## Ho3GaS6 [Cmc21]
DFT (r2SCAN) results
average frequency weighted by the Ho partial VDOS: 105 cm^-1
average frequency weighted by the Ga partial VDOS: 184 cm^-1
average frequency weighted by the S partial VDOS: 246 cm^-1

## breyite (monocalcium silicate)
DFT (r2SCAN) results
average frequency weighted by the Ca partial VDOS: 208 cm^-1
average frequency weighted by the Si partial VDOS: 590 cm^-1
average frequency weighted by the O partial VDOS: 496 cm^-1

## Ga2 Ni1 Te4 [P1]
r2SCAN+rVV10 results
average frequency weighted by the Ni partial VDOS: 167 cm^-1
average frequency weighted by the Ga partial VDOS: 158 cm^-1
average frequency weighted by the Te partial VDOS: 106 cm^-1

## Mn3 P1 S8 [R3̄m]
r2SCAN+rVV10 results
average phonon frequency ⟨ω⟩: 263 cm^-1
Debye temperature from the mean phonon frequency: 505 K
largest gap in the vibrational density of states (VDOS): 0 cm^-1
ZPE: 48.9 meV per atom
specific heat at constant volume at 298 K: 0.574 J/(g K)

## La2 O4 Sr1 [Pnma]
DFT (r2SCAN) results
average frequency weighted by the Sr partial VDOS: 121 cm^-1
average frequency weighted by the La partial VDOS: 138 cm^-1
average frequency weighted by the O partial VDOS: 309 cm^-1

## Ag2 Ba1 Ge1 Se1 Te3 [P1]
r2SCAN+rVV10 results
average phonon frequency ⟨ω⟩: 102 cm^-1
Debye temperature from the mean phonon frequency: 196 K
largest gap in the vibrational density of states (VDOS): 47 cm^-1
ZPE: 19.0 meV per atom
specific heat at constant volume at 298 K: 0.219 J/(g K)

## Hg1 In1 [R3̄m]
DFT (r2SCAN) results
average frequency weighted by the Hg partial VDOS: 51 cm^-1
average frequency weighted by the In partial VDOS: 68 cm^-1

## K1 La2 O6 Ta1 [C2/m]
DFT (r2SCAN) results
average frequency weighted by the K partial VDOS: 143 cm^-1
average frequency weighted by the La partial VDOS: 141 cm^-1
average frequency weighted by the Ta partial VDOS: 188 cm^-1
average frequency weighted by the O partial VDOS: 400 cm^-1

## Bi1 In1 S1 [C2/m]
r2SCAN+rVV10 results
average frequency weighted by the Bi partial VDOS: 79 cm^-1
average frequency weighted by the In partial VDOS: 112 cm^-1
average frequency weighted by the S partial VDOS: 217 cm^-1

## Sr2MnS3 [Pnma]
DFT (r2SCAN) results
average frequency weighted by the Sr partial VDOS: 112 cm^-1
average frequency weighted by the Mn partial VDOS: 176 cm^-1
average frequency weighted by the S partial VDOS: 213 cm^-1

## Ca2Cu [Pnma]
r2SCAN+rVV10 results
average frequency weighted by the Ca partial VDOS: 134 cm^-1
average frequency weighted by the Cu partial VDOS: 118 cm^-1

## Pt3 Zr5 [P6₃/mcm]
DFT (r2SCAN) results
average frequency weighted by the Zr partial VDOS: 139 cm^-1
average frequency weighted by the Pt partial VDOS: 83 cm^-1

## Ag1 F4 Hg1 [I4/mcm]
DFT (r2SCAN) results
average frequency weighted by the Ag partial VDOS: 147 cm^-1
average frequency weighted by the Hg partial VDOS: 92 cm^-1
average frequency weighted by the F partial VDOS: 249 cm^-1

## Ge4 O9 Sn1 [C2]
DFT (r2SCAN) results
average frequency weighted by the Sn partial VDOS: 95 cm^-1
average frequency weighted by the Ge partial VDOS: 292 cm^-1
average frequency weighted by the O partial VDOS: 479 cm^-1

## LaRh3 [R-3m]
DFT (r2SCAN) results
average frequency weighted by the La partial VDOS: 96 cm^-1
average frequency weighted by the Rh partial VDOS: 139 cm^-1

## CrSnRuO6 [P42nm]
r2SCAN+U results
average phonon frequency ⟨ω⟩: 396 cm^-1
Debye temperature from the mean phonon frequency: 759 K
largest gap in the vibrational density of states (VDOS): 51 cm^-1
ZPE: 73.6 meV per atom
specific heat at constant volume at 298 K: 0.446 J/(g K)